DFT results

According to r2SCAN+rVV10+SOC, the (101) surface of Ge4Si in I41/amd (11.8 Å film, hydrogen-capped) has an E_vac − E_CBM of 3.44 eV.

According to HSE03, a (11-20) slab of Mg₂PbS₃ (about 8 Å thick (on the ordered crystal's own axes), with Zn for the outermost Pb) has an E_vac − E_CBM of 4.22 eV.

According to GGA-PBEsol, Cs₂PbCl₆(10-10) in P-3m1 (18.9 Å film) has an E_vac − E_CBM of 5.00 eV.

At the HSE level, GaAlB₂P₄(010) in Cm (7.0 Å film) shows an E_vac − E_CBM of 4.53 eV.

According to GGA-PBEsol, ordered Cd₀.₅Hg₀.₅Te(001) in Pnma (12.1 Å film) has an E_vac − E_CBM of 3.97 eV.

At the HSE level, In₂S₂Se(001) in C2/c (11.9 Å film) shows an E_vac − E_CBM of 5.02 eV.

According to GGA-PBEsol, the (10-10) surface of Sr2CaO3 in P-3m1 (9.2 Å film) has an E_vac − E_CBM of 2.07 eV.

According to HSE, InGaAl₃As₅(010) in Cm (6.1 Å film) has an E_vac − E_CBM of 4.70 eV.

According to LDA, SrTe₃(100) in P-42₁m (11.6 Å film) has an E_vac − E_CBM of 4.33 eV.

According to HSE03, a sheet of MgV2O2F8 has an E_vac − E_CBM of 5.83 eV.

According to r2SCAN+SOC, CaRhBi(100) in Pnma (3.6 Å film) has an E_vac − E_CBM of 3.28 eV.

At the r²SCAN level, ordered PbS₀.₅Se₀.₅(110) in I4₁/amd (8.5 Å film) shows an E_vac − E_CBM of 3.26 eV.

According to GAM, RbLiCd₃O₄(010) in Cm (7.3 Å film) has an E_vac − E_CBM of 3.47 eV.

At the GGA-PBEsol level, the (100) surface of InGa2As2Sb in I-4m2 (4.2 Å film) shows an E_vac − E_CBM of 4.07 eV.

According to MS0, the (11-20) surface of B5P2AsSb2 in R3m (3.4 Å film) has an E_vac − E_CBM of 3.96 eV.

At the PBEsol+D3(BJ) level, a (101)-oriented surface of low cristobalite (SiO₂) (12.3 Å film) shows an E_vac − E_CBM of 2.59 eV. Experiment gives SiO2 (phase not stated) an electron affinity of 0.9 eV.